Compound; Case; Method; Remark; Result
methylated amorphous SiO2 with 2.8 Si-CH3/nm² and 1.4 OH/nm² (model of SiOCH); "reaction C2H3O2* + N2H4 → AcOH + NHNH2* at a full inhibitor layer of acetic acid (bound by AcOH + OH* → C2H3O2* + H2O; 0.7 per nm²), 1.45 nm² cell"; rev-vdW-DF2//r2SCAN+rVV10; "r2SCAN+rVV10 missed its lab check on layers' densities and losses; a higher saddle may lie on the way; one patch of a glass that a learned potential made; the slab may have a lower form"; "activation barrier (from the adsorbed state) 0.77 eV; transition-state energy (relative to the separated reactants) 0.23 eV"
Si0.5Ge0.5(100)-(2×1) slab with one Cl adsorbed on each atom of the surface dimers; reaction Cl* + PH2(tBu) → PH(tBu)* + HCl (PH2(tBu) = (tert-butyl)phosphine), 1.22 nm² cell; optB88-vdW//r2SCAN+rVV10; "r2SCAN+rVV10 missed its lab check on barriers; a lower, reacted state exists; one random arrangement of the alloy"; activation barrier (from the adsorbed state) 0.75 eV